Simulation summary

With r2SCANh, we obtain for CdSn3GeTe4Se (P3m1, no. 156) a calculated min. direct gap of 0.93 eV, a calculated band gap with SOC of 0.68 eV, a ρ of 5.97 g/cm^3 and a ΔE vs. competing phases of 45 meV per atom.